| crystal | symmetry | case | method | result |
|---|---|---|---|---|
| HfV<sub>3</sub>Ru<sub>4</sub> | P4/mmm | - | PBEsol+DMFT | highest long-lived on-site d-electron moment in the paramagnetic (PM) phase 0.917 μ_B; max. d-shell μ<sub>inst</sub> 2.053 μ_B; effective mass enhancement 1.475 |
| Nb5V | C2/m | - | PBEsol+DMFT | highest long-lived on-site d-electron moment in the paramagnetic (PM) phase 0.560 μ_B; max. d-shell μ<sub>inst</sub> 1.961 μ_B; effective mass enhancement 1.227 |
| RhSbO<sub>4</sub> | Cmmm | - | PBEsol+DMFT | highest long-lived on-site d-electron moment in the paramagnetic (PM) phase 0.000 μ_B; max. d-shell μ<sub>inst</sub> 1.006 μ_B |
| CaMnAs | P4/nmm | - | PBEsol+DMFT | highest long-lived on-site d-electron moment in the paramagnetic (PM) phase 3.160 μ_B; max. d-shell μ<sub>inst</sub> 3.377 μ_B |
| Ni<sub>2</sub>CrS<sub>4</sub> | I-42m | - | PBEsol+DMFT | highest long-lived on-site d-electron moment in the paramagnetic (PM) phase 0.238 μ_B; max. d-shell μ<sub>inst</sub> 1.885 μ_B; effective mass enhancement 1.400 |
| VZr2S6 | P-31m | - | PBEsol+DMFT | highest long-lived on-site d-electron moment in the paramagnetic (PM) phase 1.062 μ_B; max. d-shell μ<sub>inst</sub> 1.906 μ_B; effective mass enhancement 1.942 |
| Nb<sub>2</sub>MoZn | P4/mmm | ε_[110] = -0.75%, uniaxial | PBEsol+DMFT | highest long-lived on-site d-electron moment in the paramagnetic (PM) phase 0.090 μ_B; max. d-shell μ<sub>inst</sub> 1.758 μ_B; effective mass enhancement 1.095 |
| Fe2GaAl | I4/mmm | - | PBEsol+DMFT | highest long-lived on-site d-electron moment in the paramagnetic (PM) phase 0.631 μ_B; max. d-shell μ<sub>inst</sub> 1.766 μ_B; effective mass enhancement 1.792 |